First-principles data

Formula & System & Method & Remark & Mean effective coordination number of In & Mean bond length of In [Å] & Mean Bader charge of In [e] & Shortest distance from In to In [Å] & Shortest distance from In to O vacancy [Å] & Mean change in the bond vectors far from the dopants [Å] \\
\hline
a free-standing (-111) film of 6 cation layers cut from monoclinic (P21/c) Hf0.5Zr0.5O2 & Hf and Zr in alternate planes, bare, doped with 2 In for Hf and 1 O vacancy per 44 Å² cell, dopants in the middle layers & r2SCAN+rVV10 & not checked against measurements & 5.9 & 2.160 & 1.96 & 4.20 & 2.18 & 0.03 \\